First-principles data

We ran HSE06-D3(BJ)//r2SCAN+rVV10 on the etch reaction FeCl2(s) + CO(g) → FeCl2(CO)(g) of solid FeCl2 (space group C2/m) (remark: only r2SCAN+rVV10 has a lab check's verdict) and found that its total reaction energy per atom removed is 1.66 eV. We ran LAK ΔSCF on r2SCAN geometries on a metal with a share of the trapped electrons at interstitial H (charge -1; with two electrons trapped on metals) in non-crystalline In–Ga–Zn oxide with [In]:[Ga]:[Zn] = 3:1:2 (remark: not checked against measurements; a learned potential made the glass; most sites may ionize in a larger cell; some sites aren't minima in HSE06; some sites include a lasting rearrangement of the glass; most sites are probably less stable than at charge +1) and found that its In 3d ΔBE spread (1σ over the 28 selected sites that are In) is 0.32 eV. When Ti on a lattice site (Ti_Cu) in Cu (space group Fm-3m) is calculated with PBEsol on r2SCAN geometries (remark: not checked against measurements), the solution energy of Ti relative to bulk Ti is 0.15 eV. When the reaction Ir(CH2CHCHCH2)* → Ir(CH2CHCCH2)* + H* on Ir(111) is calculated with rev-vdW-DF2 (remark: this method missed its lab check), the intrinsic activation energy of the surface step, from the adsorbed reactant is 0.85 eV.